First-principles data

ωB97X-D3(BJ) run on gas-phase protolysis Co(EtCp)2 + CH3OH → Co(CH3O)(EtCp) + EtCpH, EtCpH: 1-ethylcyclopentadiene finished: Co-C distance (reacting bond in the first reactant) = 2.08 Å, Co-C Mayer bond order (reacting bond in the first reactant) = 2.16, Hirshfeld charge on the Co in the first reactant = 0.11 e, H-O distance (reacting bond in the second reactant) = 0.96 Å, H-O Mayer bond order (reacting bond in the second reactant) = 0.98